| compound | space group | system | method | result |
|---|---|---|---|---|
| Cu4Zr3Ge2 | No. 189 | (10-10)-oriented surface | r2SCAN | work function 3.40 eV |
| Ag5IrSc6 | No. 65 | (110)-oriented surface | r2SCAN | surface energy σ 1.33 J/m2 |
| YKSiS4 | No. 4 | - | PBEsol, at the ground state's structure | estimated energy of the trivalent cerium 5d state below the bottom of the conduction band 0.61 eV |
| cubic pyrochlore calcium pyroniobate | - | - | r2SCAN | depth of the electron polaron state below the conduction band minimum 0.71 eV; energy gain on self-trapping of an excess electron 0.16 eV; depth of the self-trapped electron level on Nb 0.71 eV |